Computed values

r²SCAN+rVV10 run on GeO2 (amorphous), reaction Ge-O + NH3 → Ge-NH2 + H-O of one molecule with one Ge-O bond, at one 1.76 Å bond picked as typical, with the attacked Ge bonded to O at 1.74, O at 1.75, O at 1.76 and O at 1.77 Å, and the leaving O to 2 Ge at an angle of 126° to the bond, before the molecule comes (remark: a learned potential made the glass) finished: Bader effective charge of the Ge being attacked = 2.51 e, partial charge (Bader) on the leaving O = -1.25 e
HSE06 run on interstitial nitrogen near the interface between amorphous SiO2 and the underlying amorphous InGaZnO4, 1.8 Å into the amorphous InGaZnO4 from interface 2, bonded to 1 Ga + 2 O at charge +3, bonded to 1 In + 1 O + 1 Si + 1 Zn at charge -1 (remark: one site in one model; this method missed its lab check) finished: isotropic HFCC (14N) of the atom with the largest spin population, charge state 0 = 36.8 MHz
r²SCAN run on C54 TiSi2 (101) twin boundary with Al substituting for Si, solute coverage 1.24 nm⁻², axes a < b < c finished: shortest aluminum-silicon distance = 2.57 Å, shortest aluminum-titanium distance = 2.62 Å, Al solute Bader net charge = 1.09 e, increase in normal expansion over the pure, solute-free grain boundary = 0.01 Å
PBEsol run on α-cristobalite SiO2(101) with 4.9 single silanols per nm², band of the Si-O stretch of OH bonded to Si (mixed with the motion of the slab's own bonds; 2 modes per cell) at the reacting site before the step O-HfBr3* + H → O-HfBr2* + HBr (earlier: HfBr4 binds at O-H and loses Br as HBr), 1.6 nm² cell finished: d_avg of the bonds involved in the stretching mode = 1.636 Å
transition-state theory on PBEsol with r²SCAN+rVV10's prefactor run on a single Si adatom on Zn(0001) (remark: the same calculation in r2SCAN+rVV10 missed its lab check on barriers) finished: adatom hop rate per path along the easy diffusion direction at 25 °C = 1.9e+10 s⁻¹, adatom hop rate per path along the easy diffusion direction at 100 °C = 5.7e+10 s⁻¹, adatom hop rate per path along the easy diffusion direction at 250 °C = 2.1e+11 s⁻¹
PBEsol run on Ru [P6_3/mmc], random distribution of Cu on the Ru sublattice, 12.0 defects per 100 lattice sites finished: d_min(Cu–Cu) = 2.54 Å, closest Cu···Ru contact = 2.58 Å, d_min(Ru–Ru) = 2.56 Å
r²SCAN run on O vacancy plus N close to the interface between orthorhombic-phase Hf0.5Zr0.5O2(100) and amorphous SiO2, in orthorhombic Hf0.5Zr0.5O2, 0.3 Å from interface 1 (remark: one site in one model; shallow levels aren't counted; the passivant doesn't stay bonded at the defect; includes a wider rearrangement of the stack; a more oxidized form may be more stable; its depth differs with its charge) finished: most stable charge state for E_F at the valence band maximum of orthorhombic Hf0.5Zr0.5O2 = 5 e
transition-state theory on HSE06-D3(BJ)//r²SCAN+rVV10 run on bare wurtzite ZnO(10-10), reaction WF5* → WF4* + F* (further dissociation; following WF6 → WF5* + F*; the grafted W is bonded to one O of the surface), 1.34 nm² cell (remark: not checked against measurements) finished: log10(k/s⁻¹) from an intermediate at 100 °C = 7.0, log10(k/s⁻¹) from an intermediate at 200 °C = 8.4, log10(k/s⁻¹) from an intermediate at 300 °C = 9.3, log10(k/s⁻¹) from an intermediate at 400 °C = 9.9
r²SCAN+rVV10//rev-vdW-DF2 run on the reaction Al(EtCp)(CH3)2* → Al(CH3)2* + (EtCp)* on Al/Ru-terminated RuAl(110) (remark: the same calculation in rev-vdW-DF2 missed its lab check; the slab's lower magnetic state isn't used; further bonds break past the saddle) finished: transition-state energy referenced to the vapour-phase reactant = -3.32 eV
binary-encounter-Bethe (BEB) theory on G0W0 levels//ωB97X-D3(BJ) run on gaseous FeI(CO), name: carbonyliodoiron (remark: not checked against measurements) finished: total ionisation cross section σ_ion for 70 eV electrons = 11.9 Å², total ionisation cross section σ_ion for 100 eV electrons = 11.7 Å², total ionisation cross section σ_ion for 200 eV electrons = 9.70 Å², total ionisation cross section σ_ion for 500 eV electrons = 5.99 Å², total ionisation cross section σ_ion for 1000 eV electrons = 3.73 Å²
rev-vdW-DF2 run on AlCl2F adsorbed on (110)-oriented, Al/Ir-terminated IrAl after prior adsorption of 11.7 F atoms per nm², surface cell area 1.02 nm² (remark: the surface itself rearranges; an adsorbed state may be short-lived; the layer has a lower arrangement that the search missed; may include a further rebuilding of the surface) finished: Bader charge on the adsorbate (net) = -0.11 e, change in work function due to adsorption = -0.57 eV, highest harmonic vibrational frequency of the adsorbate = 568 1/cm
LAK on r²SCAN geometries run on amorphous In-Ga-Zn oxide (In:Ga:Zn = 1:3:6), O atom (bonded to 1 In, 1 Ga and 2 Zn; 3.78 Å from the defect) at interstitial H (charge -1; as a hydroxyl; nearest metals Zn at 2.6 Å, Zn at 2.6 Å, Zn at 2.6 Å, Ga at 2.6 Å and Zn at 2.8 Å) (remark: such values missed their lab check; a learned potential made the glass; it may ionize in a larger cell; metals trap two of the electrons, and in HSE06 such forms are almost never as stable as charge +1; includes a lasting rearrangement of the glass) finished: oxygen-17 quadrupolar coupling C_Q = 1.83 MHz
DD-PBE0 on HSE06 geometries run on InP, N_P-H_i, charge 0, spin 1/2, about C3v symmetry, nucleus: P with 4 In at 2.55 Å, 2.55 Å from the atom with the most spin, mean of 3 alike finished: site spin magnetisation (Voronoi-cell integration) = 0.062 electrons
HSE06 run on AlN, B_Al-S_N, minimum-energy configuration at every charge state (remark: not checked against measurements) finished: lowest eigenvalue of the elastic dipole tensor in charge state -1, with the Fermi level at the VBM (positive for lattice expansion) = 2.2 eV, middle eigenvalue of the elastic dipole tensor, charge state -1, E_F at the valence band maximum (positive for lattice expansion) = 5.7 eV, most positive principal value of the elastic dipole tensor for charge state -1, Fermi level pinned at the VBM (positive for an expansive defect) = 19.9 eV
HSE06-D3(BJ)//r²SCAN+rVV10 with a ωB97M-V cluster correction run on β-Si3N4(0001) with respective NH2 and NH surface densities of 6.0 and 6.0 nm⁻², reaction N-H* + ScCp3 → N-Sc(C5H5)2* + CpH (first ligand exchange), 1.50 nm² supercell (remark: not checked against measurements) finished: reaction energy with reactants and products at infinite separation = -0.04 eV, energy of reaction with all products still adsorbed, relative to the isolated reactants = -0.44 eV, volatile by-product desorption energy = 0.40 eV
r²SCAN with half a core hole run on amorphous indium gallium zinc oxide with an atomic ratio of In:Ga:Zn = 1:4:1, O atom (neighbours Ga at 1.83 Å (which has 4 O), Ga at 1.87 Å (4 O), Ga at 2.02 Å (6 O); 3.39 Å from the defect) at an O vacancy (charge +2; the missing O was bonded to 1 In and 2 Ga; nearest metals Ga at 2.6 Å, In at 2.7 Å, Ga at 3.1 Å, Ga at 3.3 Å and Zn at 3.4 Å), 1 eV smearing, energy calibration from the experimental ZnO peak position (remark: not checked against measurements; a learned potential made the glass; includes a lasting rearrangement of the glass) finished: cross section at the 1st of 3 maxima in the O K-edge NEXAFS spectrum = 1.23 Mb, O K-edge absorption cross section at the 2nd of 3 peaks = 1.21 Mb, O K-edge absorption cross section at the 3rd of 3 peaks = 1.22 Mb
PBEsol on HSE06 geometries run on m-HfO2(001)/a-SiO2 heterostructure, O vacancy with 2 Al in place of 2 Hf beside it (charge +2; 1.2 Å into the monoclinic HfO2 from the interface; nearest its centre are O at 2.2 Å, O at 2.2 Å and O at 2.3 Å) in a stack (remark: atoms' shifts narrowly missed their lab check; one small model of the interface; atoms move off their sites) finished: defect-induced O 1s XPS binding energy shift in the initial-state approximation for the one atom of the highest-valued of 4 types located 3.4 Å from the center of the defect = 0.79 eV, defect-induced initial-state ΔE_B(Hf 4f) for one atom at a distance of 3.6 Å from the defect center = 0.78 eV, defect-induced initial-state O 1s binding-energy shift for one atom 3.7 Å from the defect center (lower-valued of 2 site types at that distance) = 0.55 eV, defect-induced ΔE_B(O 1s) (initial state, one atom 3.7 Å from the defect center, higher of 2 distinct values there) = 0.76 eV, defect-induced initial-state O 1s binding-energy shift for one atom 4.2 Å from the defect center (lower-valued of 2 site types at that distance) = 0.73 eV, defect-induced ΔE_B(O 1s) (initial state, one atom 4.2 Å from the defect center, higher of 2 distinct values there) = 1.09 eV
HSE06 run on monoclinic ZrO2 [P21/c], C on O's site next to Ti on Zr's site, charge +1, spin 1/2, on the O site with 3 Zr at a mean 2.09 Å, about C1 symmetry, nucleus: Zr with 7 O at 2.03 to 2.38 Å, 3.16 Å from the atom with the most spin (remark: not checked against measurements; this charge is never the stable one) finished: quadrupolar coupling constant of ⁹¹Zr = -42.3 MHz, electric field gradient asymmetry parameter = 0.42
RPBE on r²SCAN geometries run on NiSi2 [Fm-3m], Co on Si's site (remark: not checked against measurements) finished: Co impurity formation energy, referenced to bulk Co and bulk Si = 0.01 eV
RPBE + transition-state theory with r²SCAN vibrations run on WSi2 [I4/mmm], Si on W's site paired with one W vacancy (remark: the same calculation in r2SCAN missed its lab check on diffusion in compounds; a lower path may exist) finished: lg D of the defect itself, ⊥ c, 300 °C, D in cm² s⁻¹ = -39.5
r²SCAN+rVV10 run on CF2 adsorbed on GaN(10-10) whose surface Ga and N atoms each bind a single F and a single H, respectively, non-dissociative adsorption, θ = 1.01 nm⁻² (remark: not checked against measurements; at best metastable, as a reacted form is lower in r2SCAN+rVV10; a bond of the surface opens) finished: ΔE_ads (negative means binding) = -1.12 eV
r²SCAN run on amorphous InGaZnO4 with a low mass density of 5.24 g cm⁻³, 9 non-hydroxyl O atoms (those within 4 Å of the defect) at interstitial H (charge +1; as a hydroxyl; nearest metals Zn at 2.5 Å, In at 2.7 Å, Zn at 3.0 Å, Zn at 3.1 Å and Ga at 3.4 Å) (remark: not checked against measurements; a learned potential made the glass; includes a lasting rearrangement of the glass; without the cell's charged background, about 0.2 eV higher per unit of positive charge) finished: average initial-state O 1s BE shift vs. the same atoms in the defect-free cell = 0.02 eV
rev-vdW-DF2 run on the reaction Rh(EtCp)(CO)2* → Rh(EtCp)(CO)* + CO* on Rh(111) precovered with 7.6 CO per nm², 1.57 nm² cell finished: TS Rh···C distance (bond cleavage) = 2.56 Å, magnitude of the TS imaginary frequency with the slab atoms held fixed = 97 1/cm, net QTAIM charge on the adsorbate in the transition state = 0.38 e, ZPE(TS) − ZPE(reactant state) = 0.00 eV
B3LYP-D4/C-PCM run on Si–H oxidation in SiH(SiH3)2–H (Si cluster model) by H2O2(aq), explicit solvation by 6 extra waters, 1 molar etchant, oxidation in more than one elementary step (remark: this method missed its lab check) finished: free-energy increase ΔG at 25 °C between the two states identified by ωB97M-V as setting the barrier = 139.0 kJ mol⁻¹
LAK on r²SCAN geometries run on AlAs (F-43m) with C on 3.12% of the As sites (6.8×10²⁰ cm⁻³), periodic array of neutral dopants, at the undoped r2SCAN lattice, no spin-orbit coupling (remark: not checked against measurements) finished: number of free holes contributed by each dopant atom = 1
r²SCAN on r²SCAN+rVV10 geometries run on TiO2(101) (anatase, clean surface), N atom (bonded to 2 C and Si, and to Ti of the surface; one of 2 alike) of intact adsorbed SiH(NMe2)3, θ = 0.86 nm⁻² (remark: at best metastable, as a reacted form is lower) finished: net Bader charge of the nitrogen atom in the ground state = -1.47 e, final-state Bader charge of N, including the core-hole charge = -1.31 e, extra electrons in the adsorbate's Bader volumes with the core hole relative to the ground state (overestimate of charge transfer) = 0.18
r²SCAN run on HfO2 [Pca2_1], O_i defect, net spin moment: 0 μB for charge 0, 1 μB for charge -1 (remark: one charge is never the lowest (negative U)) finished: ΔQ (0/-1) = 4.15 amu^½ Å, maximum atomic displacement between charge states 0 and -1 = 0.40 Å
rev-vdW-DF2 run on the reaction SiH3CH3* → CH3* + SiH3* on Ni/Si-terminated NiSi(111) precovered with 1.3 iPr-amd per nm², 1.54 nm² cell, iPr-amd: N,N'-diisopropylacetamidinate (remark: this method missed its lab check on clean surfaces' barriers; the clean surface was searched harder than the layer; only an estimate, as no saddle converged; the clean surface's cell may differ in width; it binds differently on the clean surface) finished: E_TS(covered) − E_TS(clean), both relative to the gas phase = -0.15 eV
rev-vdW-DF2//r²SCAN+rVV10 run on amorphous Al2O3 with no adsorbates or capping groups, etch step COF2(g) → COF (on 1 Al and 1 O) + F (on 1 Al), with the surface's O-Al parted (COF2 breaking its C-F bond), 1.11 nm² surface cell (remark: not checked against measurements; one patch of a glass that a learned potential made; the path starts from an adduct; the saddle covers only a later part of the step) finished: intrinsic activation barrier (referenced to the adsorbed reactants) = 0.02 eV, relative TS energy (separated reactants = 0) = -1.49 eV
r²SCAN run on TiB2 [P6/mmm], F_i defect, p(HF) = p(H2) = 1 bar, assuming no compound formation (remark: not checked against measurements) finished: common logarithm of the equilibrium F-to-host atom ratio in solid solution at 100 °C = -93.0, common logarithm of the equilibrium F-to-host atom ratio in solid solution at 400 °C = -53.8, common logarithm of the equilibrium F-to-host atom ratio in solid solution at 800 °C = -35.5
LC-ωPBE-D3(BJ)/SMD//B3LYP-D4 run on the aqueous cleavage of the Sc-O bond of Sc(OH)F(H2O)-OSc(OH)2(H2O) (a cluster model of Sc2O3) by acid hydrolysis with H3O⁺, 3 further explicit waters, etchant at 1 mol/L, hydrolysis (remark: this method missed its lab check; includes the metal's uptake of water; the metal may hold too few waters; forms with a further bridge, which can be much lower, were left out) finished: complexation free energy at 25 °C (reactant complex minus separated reactants) = -117.8 kJ mol⁻¹, free energy barrier to Sc–O bond breaking measured from the isolated reactants at 25 °C = -74.5 kJ mol⁻¹, ΔG of the product complex vs. separated reactants (25 °C) = -85.7 kJ mol⁻¹
binary-encounter-Bethe (BEB) theory on G0W0 levels//ωB97X-D3(BJ) run on gaseous SiF2I, name: difluoroiodosilyl radical (remark: not checked against measurements) finished: ionization rate constant K_iz for Maxwellian electrons at T_e = 2 eV = 3e-16 m³/s, ionization rate constant K_iz for Maxwellian electrons at T_e = 3 eV = 2.4e-15 m³/s, ionization rate constant K_iz for Maxwellian electrons at T_e = 5 eV = 1.5e-14 m³/s, ionization rate constant K_iz for Maxwellian electrons at T_e = 10 eV = 7.2e-14 m³/s